Computed values

Task: estimate the r²SCAN+rVV10 result for a surface Si atom (bonded to 3 N, and to C of the adsorbate; 0.2 Å below the adsorbate-free surface's top heavy atom; one of 3 alike) beside reacted GaMe3 (split into Ga (on N) and 3 × CH3 (on Si)) on bare β-Si3N4(0001) (coverage 0.67 per nm²) (remark: the surface is metastable, as it has a lower form; other products may be lower).
Answer: shortest Si–N bond 1.73 Å, longest Si-N bond distance 1.78 Å and substrate–adsorbate bond distance d(Si–C) 1.86 Å